amorphous As2Se3, reaction As-Se + H2O → As-OH + H-Se of one molecule with one As-Se bond, lowest found in a search over such bonds / rev-vdW-DF2 on r2SCAN+rVV10 geometries (remark: barely checked against measurements; a learned potential made the glass; probably about 0.2 eV too low, to judge by coupled cluster on molecules; the molecule may have easier ways to react; includes a lasting rearrangement of the glass) / transition-state energy relative to the gas-phase molecule and pristine glass: 0.55 eV
HF + SiH(GeH3)(SiH3)2 → SiHF(GeH3)(SiH3) + SiH4 (in water), undissociated species, c = 1 mol/L, pure H2O as implicit solvent only / r2SCAN-D4/SMD//B3LYP-D4 (remark: checked against only a few measurements; the continuum hydrates HF too weakly) / free energy of reaction ΔG_r (T = 25 °C): -86.8 kJ/mol
gas-phase reaction TiCl3(StBu) → TiCl3(SH) + Me2C=CH2 / transition-state theory on ωB97M-V (remark: not checked against measurements; a lower saddle may have been missed) / log10 of the high-pressure-limit rate constant in s⁻¹ at 200 °C: -2.2 / log10 of the high-pressure-limit rate constant in s⁻¹ at 300 °C: 0.6 / log10 of the high-pressure-limit rate constant in s⁻¹ at 400 °C: 2.6
SiO2/4H-SiC (polar faces), C atom (bonded to 1 C at 1.36 Å and 2 Si at 1.78 to 1.79 Å; bonded to the added C; 5.3 Å into the 4H-SiC from the interface at the C face (000-1) of 4H-SiC) at interstitial C (charge 0; spin moment 2 μB; 6.1 Å into the 4H-SiC from the interface at the C face (000-1) of 4H-SiC) in a stack / HSE06 (remark: one small model of the interface) / IAO partial charge on C in the ground state: -0.61 e
surface reaction WCl6_ads → WCl5_ads + Cl_ads on single-crystal W(110) / harmonic transition-state theory on optB88-vdW//rev-vdW-DF2 (remark: the same calculation in rev-vdW-DF2 missed its lab check on barriers; it probably has a faster way to split) / log10 of the forward rate constant in s⁻¹ at 200 °C: 11.7 / log10 of the forward rate constant in s⁻¹ at 300 °C: 11.9 / log10 of the forward rate constant in s⁻¹ at 400 °C: 12.0 / lg(k_rev/s⁻¹) at 300 °C, site-normalised, unit coverages: -19.9 / log10 γ at 300 °C, γ = reaction probability per gas-surface collision: 0.0
TiSi2 in Fddd, interstitial S, most stable site, S takes a site of Si and pushes that atom out, S next to 5 Ti and 4 Si, host Si displaced off the lattice sites / r²SCAN / q_Bader(S): -1.12 e / S Bader volume: 18.0 Å^3
freestanding (111)-oriented ZrO2 thin film 2 cation layers thick, cut from the ferroelectric orthorhombic Pca2_1 phase, polar c axis, coverage of 4 H2O per 46 Å² on each face / r2SCAN+rVV10 (remark: not checked against measurements; some molecules are loosely bound and turn easily; sensitive to the arrangement of H; the k-mesh can miss a band edge) / bulk-referenced electron affinity (positive polarization face): 1.40 eV / bulk-referenced electron affinity (negative polarization face): 1.70 eV
alpha-Ti in P63/mmc / RPBE + Boltzmann transport (remark: the lattice has imaginary phonons at 295 K in one or more functionals; the mean free path is too short for Boltzmann transport to be reliable) / electron mean free path λ along a at 295 K, from the ρλ product and the phonon-limited resistivity: 2.84 nm / electron mean free path λ along c at 295 K, from the ρλ product and the phonon-limited resistivity: 2.29 nm / electron mean free path along [100], weighted by contribution to the current, at 295 K: 3.12 nm / electron mean free path along [001], weighted by contribution to the current, at 295 K: 2.74 nm
NH3 on unpassivated Cu2O(111), adsorbed without dissociation, 0.81/nm² / HSE06-D3//r2SCAN+rVV10 / ΔE_ads (negative means binding): -1.69 eV
SiC in P63mc, hexagonal, 4H polytype, pure shear stress on the (10-10) plane in the [-12-10] direction / r²SCAN / lowest phonon frequency at 24.5% shear strain (small-supercell wavevectors, translational modes excluded, negative if imaginary): 5.48 THz
Al(CH3)F(a) → Al(CH3)(a) + F(a) on NiAl(110)-Al/Ni / r2SCAN+rVV10//rev-vdW-DF2 (remark: this method puts whole depositions too far uphill) / ΔE_r (each adsorbed species calculated separately): 0.87 eV
clean (0001) surface of ruthenium, reaction MoO2Cl2 → MoO2Cl* + Cl* at a full inhibitor layer of trimethoxy(propyl)silane (bound by Si(nPr)(OMe)3 → SiC6H15O3* + ½ H2; 1.9 per nm²), less one molecule per cell,, surface cell area 1.57 nm², p = 10 Pa / transition-state theory on r2SCAN+rVV10 (remark: not checked against measurements; an upper limit; with estimated vibrations) / log10 of net reaction events per site per second at 250 °C, disregarding competing reactions: 4.2 / log10 of net reaction events per site per second at 400 °C, disregarding competing reactions: 4.2 / log10 of net reaction events per site per second at 550 °C, disregarding competing reactions: 4.1
Mo(NH3)(PF3)/β-Mo2N(001) (mixed Mo/N termination) / RPBE//rev-vdW-DF2 (remark: the same calculation in rev-vdW-DF2 missed its lab check; some starts fell apart, so it may be short-lived) / formation energy with Mo(s), HF(g), PH3(g), NH3(g) and H2(g) as reference species: -0.59 eV
Ir in Fm-3m, Ga on Ir's site at the top of the slip by 1/6[11-2] on (111) / r²SCAN (remark: not checked against measurements) / segregation energy at the site closest to the fault plane (negative = bound): -0.174 eV / change in fault energy per 1% of sites, estimated for a dilute random solid solution: -9.7 mJ/m²
low-density a-InGaZnO4 model with ρ = 4.75 g·cm⁻³, O atom (bonded to 2 In and 1 Zn; 3.56 Å from the defect) at interstitial H (charge +1; as a hydroxyl; nearest metals In at 2.6 Å, In at 2.6 Å, In at 3.0 Å, Ga at 3.0 Å and Zn at 3.3 Å) / LAK on r2SCAN geometries (remark: such values missed their lab check; a learned potential made the glass) / ¹⁷O QCC (C_Q): 4.40 MHz
amorphous In-Zn-O with In:Zn = 1:3, Zn atom (bonded to 4 O; 2.87 Å from the defect) at an O vacancy holding one H (charge -1; as H on metal; the missing O was bonded to 1 In and 3 Zn; nearest metals Zn at 1.5 Å, Zn at 1.7 Å, Zn at 1.8 Å, Zn at 2.6 Å and Zn at 2.9 Å) / r²SCAN (remark: not checked against measurements; a learned potential made the glass; metals trap two of the electrons, and in HSE06 such forms are almost never as stable as charge +1; without the cell's charged background, about 0.2 eV higher per unit of positive charge; with the core hole its sign may differ) / initial-state Zn 1s core-level shift (CLS) from the mean Zn binding energy in the defect-free film: -0.27 eV / Zn 1s binding energy shift without final-state effects, relative to the same atom in the absence of the defect: -0.02 eV